[PBE] Tb2TiB6 [#191]: bulk modulus B = 187 GPa
[r2SCAN] Ti4SnB4S [#160]: bulk modulus B = 177 GPa
[r2SCAN] Pd3Cu4 [R-3m]: bulk modulus B = 158 GPa
[r2SCAN] LiNi3O4 [Pm-3m]: bulk modulus B = 207 GPa